Formula; Symmetry; Theory; V/N [Å³/atom]
triclinic Ag₂Ni₃Te₂O₉; P1, No. 1; r2SCAN+U; 13
orthorhombic Zn₃LuCaNaO₆; P2₁2₁2₁, No. 19; DFT-r2SCAN; 12
cubic Fe₅O₈; P4₃32, No. 212; r2SCAN+U; 11
cubic Ir₆Sr₄O₁₉; I23, No. 197; DFT-r2SCAN; 14